Calculated properties

hybrid DFT (HSE06) gives triclinic Sc6CoBr10 (#2) a theoretical min. direct gap of 1.01 eV.

hybrid DFT (HSE06) gives tetragonal K2SBr2Cl4 (#87) a theoretical min. direct gap of 2.73 eV and a theoretical SOC-corrected band gap of 2.26 eV.